DFT results

[r2SCAN meta-GGA] Sr2PtTiO6 (No. 14): root-mean-square displacement of titanium atoms along a at 298 K = 0.067 Å, rms displacement u_rms of Ti along [010] at T = 298 K = 0.061 Å, Ti c-axis RMS displacement at 298 K = 0.062 Å, root-mean-square displacement of oxygen atoms along a at 298 K = 0.090 Å, rms displacement u_rms of O along [010] at T = 298 K = 0.091 Å, O c-axis RMS displacement at 298 K = 0.087 Å
[r2SCAN+rVV10] CsCeS2 (No. 166): Cs c-axis RMS displacement at 298 K = 0.117 Å, u_rms,⊥c(Cs, 298 K) = 0.142 Å, Ce c-axis RMS displacement at 298 K = 0.101 Å, u_rms,⊥c(Ce, 298 K) = 0.081 Å, S c-axis RMS displacement at 298 K = 0.103 Å, u_rms,⊥c(S, 298 K) = 0.098 Å
[r2SCAN meta-GGA] herderite (CaBe(PO4)F): root-mean-square displacement of phosphorus atoms along a at 298 K = 0.070 Å, rms displacement u_rms of P along [010] at T = 298 K = 0.063 Å, P c-axis RMS displacement at 298 K = 0.059 Å, root-mean-square displacement of oxygen atoms along a at 298 K = 0.088 Å, rms displacement u_rms of O along [010] at T = 298 K = 0.085 Å, O c-axis RMS displacement at 298 K = 0.082 Å
[r2SCAN+rVV10] Sr5CaTe6 (No. 12): root-mean-square displacement of strontium atoms along a at 298 K = 0.109 Å, rms displacement u_rms of Sr along [010] at T = 298 K = 0.109 Å, Sr c-axis RMS displacement at 298 K = 0.109 Å, root-mean-square displacement of calcium atoms along a at 298 K = 0.116 Å, rms displacement u_rms of Ca along [010] at T = 298 K = 0.116 Å, Ca c-axis RMS displacement at 298 K = 0.117 Å
[r2SCAN meta-GGA] BaCu2(AsO4)2 (No. 14): root-mean-square displacement of arsenic atoms along a at 298 K = 0.078 Å, rms displacement u_rms of As along [010] at T = 298 K = 0.080 Å, As c-axis RMS displacement at 298 K = 0.075 Å, root-mean-square displacement of oxygen atoms along a at 298 K = 0.113 Å, rms displacement u_rms of O along [010] at T = 298 K = 0.118 Å, O c-axis RMS displacement at 298 K = 0.093 Å
[r2SCAN+rVV10] GaSCl (No. 31): root-mean-square displacement of chlorine atoms along a at 298 K = 0.160 Å, rms displacement u_rms of Cl along [010] at T = 298 K = 0.142 Å, Cl c-axis RMS displacement at 298 K = 0.145 Å
[r2SCAN meta-GGA] BaMg2Ga2N4 (No. 8): root-mean-square displacement of barium atoms along a at 298 K = 0.081 Å, rms displacement u_rms of Ba along [010] at T = 298 K = 0.077 Å, Ba c-axis RMS displacement at 298 K = 0.082 Å, root-mean-square displacement of magnesium atoms along a at 298 K = 0.074 Å, rms displacement u_rms of Mg along [010] at T = 298 K = 0.068 Å, Mg c-axis RMS displacement at 298 K = 0.079 Å
[r2SCAN meta-GGA] Cu2RhF6 (Pnnm): root-mean-square displacement of fluorine atoms along a at 298 K = 0.137 Å, rms displacement u_rms of F along [010] at T = 298 K = 0.115 Å, F c-axis RMS displacement at 298 K = 0.121 Å
[r2SCAN meta-GGA] chalcopyrite cadmium silicon arsenide (No. 122): Cd c-axis RMS displacement at 298 K = 0.128 Å, u_rms,⊥c(Cd, 298 K) = 0.119 Å, Si c-axis RMS displacement at 298 K = 0.089 Å, u_rms,⊥c(Si, 298 K) = 0.090 Å, As c-axis RMS displacement at 298 K = 0.100 Å, u_rms,⊥c(As, 298 K) = 0.093 Å
[r2SCAN meta-GGA] K3Ta3Si2O13 (P-62m): O c-axis RMS displacement at 298 K = 0.091 Å, u_rms,⊥c(O, 298 K) = 0.095 Å
[r2SCAN+rVV10] BaFe2Se3 (No. 26): root-mean-square displacement of selenium atoms along a at 298 K = 0.108 Å, rms displacement u_rms of Se along [010] at T = 298 K = 0.123 Å, Se c-axis RMS displacement at 298 K = 0.131 Å
[r2SCAN+U+rVV10] KMgTiCl6 (No. 15): root-mean-square displacement of titanium atoms along a at 298 K = 0.136 Å, rms displacement u_rms of Ti along [010] at T = 298 K = 0.124 Å, Ti c-axis RMS displacement at 298 K = 0.185 Å, root-mean-square displacement of chlorine atoms along a at 298 K = 0.172 Å, rms displacement u_rms of Cl along [010] at T = 298 K = 0.171 Å, Cl c-axis RMS displacement at 298 K = 0.215 Å